Simulation summary

Within r²SCAN+U, Rb2NpO4 in No. 139 is found to have a mean Bader basin volume (Rb) of 25.8 Å³, a mean Bader basin volume (Np) of 13.9 Å³ and a mean Bader basin volume (O) of 15.9 Å³. Within r²SCAN+rVV10, Cs2PdI2Br4 in No. 139 is found to have a mean Bader basin volume (Cs) of 38.0 Å³, a mean Bader basin volume (Pd) of 16.5 Å³, a mean Bader basin volume (I) of 41.2 Å³ and a mean Bader basin volume (Br) of 35.0 Å³.